Calculated properties

Compound, Space group, Case, Method, γ_surf [J/m^2]
monoclinic LaSiP3(010), P2_1/c, "outermost layer P, subsurface La", DFT (r2SCAN), 0.95
orthorhombic YbLaSe3(011), Cmcm, "outermost layer Se, subsurface Se, Se and La2Yb2", r2SCAN+rVV10, 0.69
Heusler FeCo2Ge(110), -, "outermost layer FeCo2Ge, subsurface FeCo2Ge", DFT (r2SCAN), 1.99
cubic Bi13O20(110), I23, "outermost layer a half layer of Bi, subsurface 3 O", DFT (r2SCAN), 0.53
tetragonal MgSrSbF(102), P4/nmm, "outermost layer MgF, subsurface Sb", DFT (r2SCAN), 0.48
orthorhombic Al8Fe2La(010), Pbam, "outermost layer Al, subsurface LaAl", DFT (r2SCAN), 1.51
orthorhombic ScCuBaSeS2(130), Cmcm, "outermost layer Cu, subsurface Ba", DFT (r2SCAN), 0.43
C4H8CuN4O8, C2/c, "(11-1) surface, ending in O (out of HO3) over N, H, O, HO2 (out of HO3) and H", r2SCAN+rVV10, 0.22
orthorhombic ZrP2S7(100), Fddd, "outermost layer S, subsurface S and S", r2SCAN+rVV10, 0.28
tetragonal MgBaGe(101), P4/nmm, "outermost layer Ba, subsurface Mg", DFT (r2SCAN), 0.75
orthorhombic HgP2(010), Pna2_1, "outermost layer P, subsurface Hg", DFT (r2SCAN), 0.68
Na2CuAs, Cmcm, "(100) surface, ending in Na over CuAs", DFT (r2SCAN), 0.42